Computed values

Compound, Symmetry, Case, Method, Result
Pb3Zr2TiO9, Pm, -0.8% biaxial strain in the (010) plane, r²SCAN, atomic volume 13.9 Å³ per atom
LaBiAl2O6, "I-42m, tetragonal", -, HSEsol, calculated band-gap energy 3.65 eV